Simulation summary

Q: What does rev-vdW-DF2 give for SiH4 adsorbed on Ni-terminated δ-Ni2Si(100) (axes b < a < c) (remark: this method missed its lab check on binding energies)?
A: The ΔG of adsorption at 200 °C and a pressure of 10 Pa, harmonic adsorbate model is -0.58 eV, the ΔG of adsorption at 300 °C and a pressure of 10 Pa, harmonic adsorbate model is -0.35 eV and the ΔG of adsorption at 400 °C and a pressure of 10 Pa, harmonic adsorbate model is -0.12 eV.

Task: estimate the rev-vdW-DF2 result for CH2CHOH_ads on nickel (111) (remark: this method missed its lab check on binding energies).
Answer: ΔG of adsorption at 200 °C and a pressure of 10 Pa, harmonic adsorbate model 0.17 eV, ΔG of adsorption at 300 °C and a pressure of 10 Pa, harmonic adsorbate model 0.43 eV and ΔG of adsorption at 400 °C and a pressure of 10 Pa, harmonic adsorbate model 0.69 eV

Q: What does RPBE//rev-vdW-DF2 give for RuF5 adsorbate on Ru/Si-terminated RuSi(110) in the CsCl structure (remark: the same calculation in rev-vdW-DF2 missed its lab check on binding energies; some starts fell apart, so it may be short-lived)?
A: The ΔG of adsorption at 200 °C and a pressure of 10 Pa, harmonic adsorbate model is -1.94 eV, the ΔG of adsorption at 300 °C and a pressure of 10 Pa, harmonic adsorbate model is -1.70 eV and the ΔG of adsorption at 400 °C and a pressure of 10 Pa, harmonic adsorbate model is -1.46 eV.

Q: What does r2SCAN+rVV10//rev-vdW-DF2 give for BH2N(CH3)2_ads on tungsten (110) (remark: the same calculation in rev-vdW-DF2 missed its lab check on binding energies)?
A: The ΔG of adsorption at 200 °C and a pressure of 10 Pa, harmonic adsorbate model is -1.78 eV, the ΔG of adsorption at 300 °C and a pressure of 10 Pa, harmonic adsorbate model is -1.49 eV and the ΔG of adsorption at 400 °C and a pressure of 10 Pa, harmonic adsorbate model is -1.21 eV.

Q: What does RPBE//rev-vdW-DF2 give for Rh(CH2CHCHCH2)Cp adsorbed on Rh(111) (remark: the same calculation in rev-vdW-DF2 missed its lab check on binding energies; some starts fell apart, so it may be short-lived)?
A: The ΔG of adsorption at 200 °C and a pressure of 10 Pa, harmonic adsorbate model is 0.74 eV, the ΔG of adsorption at 300 °C and a pressure of 10 Pa, harmonic adsorbate model is 1.01 eV and the ΔG of adsorption at 400 °C and a pressure of 10 Pa, harmonic adsorbate model is 1.29 eV.

Q: What does rev-vdW-DF2 give for Co(CH2CHCH2)(CO)3 adsorbed on Co/Si-terminated CoSi2(110) (remark: this method missed its lab check on binding energies)?
A: The ΔG of adsorption at 200 °C and a pressure of 10 Pa, harmonic adsorbate model is 0.78 eV, the ΔG of adsorption at 300 °C and a pressure of 10 Pa, harmonic adsorbate model is 1.04 eV and the ΔG of adsorption at 400 °C and a pressure of 10 Pa, harmonic adsorbate model is 1.30 eV.

Q: What does RPBE//rev-vdW-DF2 give for H2O_ads on ruthenium (0001) (remark: the same calculation in rev-vdW-DF2 missed its lab check on binding energies)?
A: The ΔG of adsorption at 200 °C and a pressure of 10 Pa, harmonic adsorbate model is 0.88 eV, the ΔG of adsorption at 300 °C and a pressure of 10 Pa, harmonic adsorbate model is 1.09 eV and the ΔG of adsorption at 400 °C and a pressure of 10 Pa, harmonic adsorbate model is 1.29 eV.

Task: estimate the r2SCAN+rVV10//rev-vdW-DF2 result for Ti(CH3)Cl3 adsorbed on the TiSi2 (131) facet terminated by silicon and titanium (C54 structure, a axis shortest, c axis longest) (remark: the same calculation in rev-vdW-DF2 missed its lab check on binding energies; some starts fell apart, so it may be short-lived).
Answer: ΔG of adsorption at 200 °C and a pressure of 10 Pa, harmonic adsorbate model -1.76 eV, ΔG of adsorption at 300 °C and a pressure of 10 Pa, harmonic adsorbate model -1.47 eV and ΔG of adsorption at 400 °C and a pressure of 10 Pa, harmonic adsorbate model -1.18 eV